DFT results

1. bilayer of H-WSeTe (Te-W-Se from the bottom) on H-WSeTe (Se-W-Te from the bottom) in AbA BaB stacking, stacking listed bottom to top, anions in uppercase: rev-vdW-DF2 with spin-orbit coupling (remark: not checked against measurements) calculated band gap 0.96 eV
2. monoclinic (P21/c) ZrO2, clamped to the polar phase's (101) plane at +1% biaxial strain, in its own lowest orientation: HSE06 on r²SCAN+rVV10 geometries (remark: not checked against measurements) calculated band gap 5.56 eV
3. AlN with 33.3% cation-site Y doping in the layered-hexagonal (h-BN-type) phase, layers held planar, on a wurtzite-phase (0001) template at +3% epitaxial strain, single quasirandom Al32Y16N48 supercell: HSE06 on r²SCAN+rVV10 geometries (remark: this method missed its lab check) calculated band gap (counting any defect levels) 2.49 eV
4. perovskite BaZrO3 supercell of 8 formula units with 2 Zr replaced by Y and 1 O removed, energetically preferred among the configurations studied, mechanically free, space group No. 25 (Pmm2): r²SCAN+rVV10 (remark: not checked against measurements) calculated band gap 2.86 eV